DFT results

[rev-vdW-DF2//r²SCAN+rVV10] Si(100)-2×1 surface with one NH2 and one H per dimer and all NH2 groups aligned on one side of the row, reaction N-H* + SiH2(NEt2)2 → N-SiH2(NEt2)* + HNEt2 (first ligand exchange), 1.18 nm² cell (remark: r2SCAN+rVV10 missed its lab check on barriers; a higher saddle may lie on the way; crowded by its periodic images; the by-product is still bonded): E(TS) − E(adsorbed products) = 0.40 eV
[LC-ωPBE] O vacancy near the interface of SiO2 deposited on the polar faces of GaN, 6.1 Å into the amorphous SiO2 from interface 1, the Ga face, (0001), of GaN against SiO2, total charge 0, reaction: Si-Si + a free H atom → Si• + H-Si, or a bridge of H (remark: one path at one site in one model; not checked against measurements): reverse reaction barrier = 2.13 eV
[RPBE//r²SCAN+rVV10] amorphous Al2O3 with 7.2 F per nm², etch step *AlF2 + *O + HF(g) + H2O(g) → *AlF2-F + *O-H + H2O(g), where F is shared with Al (HF splitting its H-F bond over AlF2 and O, with H2O as the proton's relay), at a site with one Al that starts bonded to F at 1.65, F at 1.72, O at 1.79 and O at 1.82 Å, 1.11 nm² cell (remark: not checked against measurements; a higher saddle may lie on the way; one patch of a glass that a learned potential made; one site of one small amorphous model; other bonds change too; the barrier may be largely the molecule's release from another site; the molecule first splits at other atoms; the saddle covers only a later part of the step; the saddle covers only part of the step; the surface is metastable, as it has a lower form): activation energy Ea of the reverse reaction from an intermediate = 0.41 eV
[HSE06] V_O near the amorphous-Al2O3/ZnO(11-20) interface, 5.3 Å into the amorphous Al2O3 from interface 1, total charge +2, reaction: H in the O vacancy + H on a nearby anion → the vacancy + H2 (remark: one path at one site in one model; not checked against measurements): reverse reaction barrier = 0.85 eV
[RPBE] a Si dangling bond (backed by three Si) near the interface of HfSiO4 on Si(001), 0.6 Å into the Si from interface 1, the upper (001) face of Si against HfSiO4, total charge 0, reaction: Si• + H2S → Si-SH + H (remark: one path at one site in one model; a route with other bond changes is lower; the released atom ends up bonded, not free; an end point may not be fully relaxed; more than one step, with one saddle converged; not checked against measurements): reverse reaction barrier = 0.33 eV
[HSE06-D3(BJ)//r²SCAN+rVV10] F-terminated wurtzite ZnO(10-10) with 11.9 F/nm², ligand transfer F* + SiF3Cl → Cl* + SiF4, which hands Cl to a top Zn atom (originally bonded to 4 F and 1 O), 1.34 nm² cell (remark: r2SCAN+rVV10 missed its lab check on barriers; a higher saddle may lie on the way; other bonds change too; the saddle covers only a later part of the step; the saddle covers only part of the step; the saddle may be that of another motion; the surface is metastable, as it has a lower form): reverse reaction barrier with an intermediate as the initial state = 0.96 eV
[RPBE//r²SCAN+rVV10] hydroxylated α-cristobalite SiO2(101) (single silanols, 4.9 OH/nm²), reaction In-O-H* + ZnEt2 → In-O-ZnEt* + C2H6 (next cycle's ligand exchange; following O-H* + InMe3 → O-InMe2* + CH4 and then O-InMe2* + H2O → O-InMe(OH)* + CH4 and then O-InMe(OH)* + H2O → O-In(OH)2* + CH4; the grafted In is bonded to one O and one OH of the surface), 1.63 nm² cell (remark: r2SCAN+rVV10 missed its lab check on barriers; other bonds change too; the starting surface has a lower form): E(TS) − E(adsorbed products) = 1.89 eV
[HSE06-D3(BJ)//r²SCAN+rVV10] clean InN(0001)-2×2 with In adatoms, reaction H2(g) → H* + H* (dissociative adsorption; H goes to the In adatom and H to the In rest atom) at an adatom and the nearest rest atom (bare In and bare In), 1.30 nm² cell (remark: r2SCAN+rVV10 missed its lab check on barriers; its electronic state is in doubt; the path was followed in a higher electronic state): activation energy of the reverse reaction = 1.25 eV
[RPBE//r²SCAN+rVV10] amorphous HfO2 with 6.7 OH per nm², etch step *Hf + *OH + HCl(g) → *Hf-Cl + H2O(g) (HCl turning OH into H2O), 1.19 nm² cell (remark: not checked against measurements; a barrierless path may exist; a higher saddle may lie on the way; a lower path may exist; one patch of a glass that a learned potential made; the saddle covers only a later part of the step; the saddle covers only part of the step): reverse reaction barrier with the products still adsorbed = 0.03 eV
[ωB97M-V//r²SCAN+rVV10] otherwise clean (10-10) surface of GaN subjected to −1.5% strain in the surface plane, reaction NH3(g) + CH3* → NH2* + CH4(g) (exchange with a surface group; the molecule's H atom bonds to the surface group's C atom, and the rest of the molecule stays on the surface) at a surface Ga atom, a neighbouring N bears H, 1.28 nm² cell (remark: not checked against measurements; a higher saddle may lie on the way; the barrier may be largely the molecule's release from another site; the saddle covers only a later part of the step; the saddle covers only part of the step): reverse activation barrier measured from the adsorbed final state = 0.73 eV
[RPBE//r²SCAN+rVV10] clean (10-10) surface of AlN, reaction N2H4(g) → NH2* + NH2* (dissociative adsorption; NH2 goes to the Al atom and NH2 to the N atom) at two bonded surface atoms (bare Al and bare N), 1.23 nm² cell (remark: r2SCAN+rVV10 missed its lab check on barriers; a lower path may exist; a spin crossing wasn't calculated; one fragment hasn't reached its own site; other bonds change too): activation energy of the reverse reaction = 1.10 eV
[RPBE//r²SCAN+rVV10] Si0.5Ge0.5(100)-(2×1), with one H on each dimer atom, etch step (*GeH)(*Si)2SiH + Cl2(g) → (*Si)2SiHCl + *GeHCl (Cl2 breaking the Si-Ge dimer bond), at the Si that starts bonded to H at 1.49, Si at 2.35, Si at 2.36 and Ge at 2.46 Å, whose 2.46 Å bond breaks, 1.22 nm² cell (remark: r2SCAN+rVV10 missed its lab check on barriers; a lower path may exist; for an etchant aimed at that atom, though a free one may go elsewhere; one random arrangement of the alloy; the molecule's second half may instead land elsewhere or escape): reverse barrier height = 2.84 eV
[RPBE//r²SCAN+rVV10] 4H-SiC(0001) with a single hydrogen atom chemisorbed on each first-layer Si atom, etch step (*C)Si(OH)3 + H2O(g) + H2O(g) → *CH + H2O(g) + Si(OH)4(g) (H2O breaking the last Si-C back bond, with a second H2O as the proton's relay; once the site has reacted with 2 H2O), 0.98 nm² cell (remark: r2SCAN+rVV10 missed its lab check on barriers; may include the relief of strain in an etched pit; on the hexagonally stacked one of this polytype's two terraces; other bonds change too): E(TS) − E(adsorbed products) = 4.93 eV
[HISS] a regular Si-Si bond near the interface of SiO2 on Si0.75Ge0.25(001) strained to Si, 1.6 Å into the Si0.75Ge0.25 from interface 1, total charge 0, reaction: Si-Si + H2S → Si-SH + H-Si (remark: one path at one site in one model; an end point may not be fully relaxed; more than one step, with one saddle converged; the products have a lower arrangement; not checked against measurements): reverse reaction barrier = 1.16 eV
[RPBE] interface between SiO2 and Si(110), Si dangling bond (backed by three Si, a centre of the Pb family) near the interface, 0.9 Å into the Si from interface 1, total charge 0, reaction: Si• + H2S → Si-SH + H (remark: one path at one site in one model; the bonds that change differ from those named; the released atom ends up bonded, not free; the products have a lower arrangement; not checked against measurements): reverse reaction barrier = 0.42 eV
[HSE06] N vacancy near the interface of Si3N4 deposited on the polar faces of Al0.25Ga0.75N, 5.8 Å into the Al0.25Ga0.75N from interface 2, the N face, (000-1), of Al0.25Ga0.75N against Si3N4, total charge +2, reaction: H in the N vacancy → the vacancy + H on a nearby anion (remark: one path at one site in one model; the products have a lower arrangement; not checked against measurements): reverse reaction barrier = 0.77 eV, energy of the final state relative to the initial state = 1.46 eV
[RPBE//r²SCAN+rVV10] Cl/NH-terminated β-Si3N4(0001) (6.0 Cl/nm², 6.0 NH/nm²), etch step (*N)2SiCl2 + HCl(g) → (*N)SiCl3 + *NH (HCl breaking the Si-N back bond; once the site has reacted with 1 HCl; the site also has a dative bond to *NH2), 1.50 nm² cell (remark: r2SCAN+rVV10 missed its lab check on barriers; a barrierless path may exist; a higher saddle may lie on the way; includes the relief of any strain from the step before; other bonds change too; the saddle covers only a later part of the step; the saddle covers only part of the step): reverse barrier height = 4.41 eV
[rev-vdW-DF2//r²SCAN+rVV10] otherwise H-saturated Ge(001)(2×1), reaction AsH2* + H* → AsH* + H2(g) (elimination from an adsorbed fragment; the group's H leaves with the other site's H) at the two atoms of one dimer (Ge-AsH2 and Ge-H), 2.56 nm² cell (remark: not checked against measurements; its electronic state is in doubt; the path's product lies well above the lowest): reverse activation barrier measured from the adsorbed final state = -0.06 eV
[r²SCAN+rVV10] clean Pt(111), reaction O2 → O* + O* (dissociative adsorption), 1.07 nm² cell (remark: this method missed its lab check on barriers): activation energy of the reverse reaction = 0.57 eV
[RPBE] O vacancy near the interface of SiO2 deposited on the polar faces of Al0.25Ga0.75N, 1.1 Å into the amorphous SiO2 from interface 2, the N face, (000-1), of Al0.25Ga0.75N against SiO2, total charge 0, reaction: Si-Si + H2O → Si-OH + H-Si (remark: one path at one site in one model; the bonds that change differ from those named; an end point may not be fully relaxed; more than one step, with one saddle converged; the path dips below its end; not checked against measurements): reverse reaction barrier = 1.88 eV
[r²SCAN+rVV10] InAs (110) surface, no adsorbates, etch step *InF + F2(g) → *InF-F + F (on 1 As), where F is shared with In (F2 splitting its F-F bond; once the site has reacted with 1 F2), 1.57 nm² cell (remark: not checked against measurements; a barrierless path may exist; a higher saddle may lie on the way; a lower path may exist; the saddle covers only a later part of the step; the saddle covers only part of the step): activation energy of the reverse reaction = 0.09 eV
[HSE06] near-interface Si dangling bond with three C neighbours at nitrided SiO2 on the (0001) and (000-1) faces of 4H-SiC, 0.7 Å into the 4H-SiC from interface 1, the Si face, (0001), of 4H-SiC against nitrided SiO2, total charge 0, reaction: Si-H + HCl → Si-Cl + H2 (remark: one path at one site in one model; the products have a lower arrangement; not checked against measurements): reverse reaction barrier = 1.26 eV, energy of the final state relative to the initial state = -0.10 eV
[RPBE//r²SCAN+rVV10] clean W(110), reaction CoCp2 → Co(C5H5)* + C5H5* (dissociative adsorption), 1.13 nm² cell (remark: r2SCAN+rVV10 missed its lab check on barriers; a higher saddle may lie on the way; the saddle covers only a later part of the step; the saddle covers only part of the step): activation energy of the reverse reaction = 2.38 eV
[r2SCAN] a Si dangling bond (backed by two O and one Ge) near the interface of SiO2 on Ge(001), 1.1 Å into the amorphous SiO2 from interface 2, total charge 0, reaction: Si• + NH3 → Si-NH2 + H (remark: one path at one site in one model; the bonds that change differ from those named; the released atom ends up bonded, not free; the products have a lower arrangement; not checked against measurements): reverse reaction barrier = 0.32 eV
[r2SCAN] SiO2/Si0.5Ge0.5(001) strained to Si, Si dangling bond (backed by two Si and one Ge, a centre of the Pb family) near the interface, 0.9 Å into the Si0.5Ge0.5 from interface 1, total charge 0, reaction: Si-H → bare Si + H in a nearby bond (remark: one path at one site in one model; more than one step, with one saddle converged; the products have a lower arrangement; the same calculation in HSE06 missed its lab check): reverse reaction barrier = 0.59 eV
[r2SCAN] As DB [one Al, one Ga, one In back-bonded] near the Al2O3/As-terminated In0.5Ga0.5As(001) interface, 1.0 Å into the In0.5Ga0.5As from interface 2, the lower As-terminated (001) face of In0.5Ga0.5As against Al2O3, total charge -1, reaction: As-H + H in a bond of the channel → bare As + H2 (remark: one path at one site in one model; the bonds that change differ from those named; an end point may not be fully relaxed; the products have a lower arrangement; not checked against measurements): reverse reaction barrier = 0.50 eV, energy of the final state relative to the initial state = 0.40 eV